First-principles data

ScCo on Ge(110) by r2SCAN with HSE06 band edges (remark: this method failed its lab check) -> Ec − EF at the interface 0.44 eV, EF − Ev at the interface 0.21 eV
Pca2_1 HfO2 (110) contacted by Fd-3m NdMg2 (110) by r2SCAN+rVV10 with HSE06 band edges (remark: this method failed a lab check: a barrier's change between two metals on one substrate; 4f levels left out) -> Ec − EF at the interface 1.40 eV, EF − Ev at the interface 4.64 eV